the monoclinic Ga2La3Ge4 (010) surface (C2/m) (8.5 Å film) was studied in r2SCAN+SOC, where its work function equals 3.73 eV.

Within HSE, the rhombohedral Ga4CoRh2La (11-20) surface (R-3m) (4.2 Å film) is found to have a work function of 3.80 eV.

the monoclinic VZr2Te4 (001) surface (C2/m) (12.1 Å film) was studied in GGA-PBEsol, where its work function equals 4.70 eV.

Within r²SCAN, a (001) film of Pt2Ta (about 8 Å thick ({11-20} on the underlying hexagonal axes), with Al for the outermost Ta) is found to have a work function of 4.58 eV.

Within r²SCAN, the (001) surface of Ti2Sn (I4/mmm) (9.0 Å film) is found to have a work function of 3.51 eV.

the CrB-type GaSc (100) surface (15.8 Å film) was studied in r²SCAN, where its work function equals 3.74 eV.

Within GGA-PBEsol, the tetragonal SnPt8 (001) surface (I4/mmm) (5.9 Å film) is found to have a work function of 5.54 eV.

Within r²SCAN, the (11-20) surface of TaWC2 (P-6m2) (4.4 Å film) is found to have a work function of 4.34 eV.